Computed values

r²SCAN+rVV10 run on Li2RhH3 (I4/mmm) finished: enthalpy of formation = -0.39 eV per atom
DFT-PBEsol run on hexagonal ordered Ba0.5Sr0.5 (P-6m2) finished: enthalpy of formation = 0.01 eV per atom